DFT results

Compound & System & Method & Remark & Reaction energy (from the separated reactants to the adsorbed products) [eV] \\
\hline
bare Mo(110) & reaction GaCl3 → GaCl2* + Cl* at a full inhibitor layer of (dimethylamino)trimethylsilane (bound by SiMe3(NMe2) → SiC5H14N* + ½ H2; 2.0 per nm²), less one molecule per cell,, 1.54 nm² cell & rev-vdW-DF2//r2SCAN+rVV10 & not checked against measurements; other bonds change too & -4.93 \\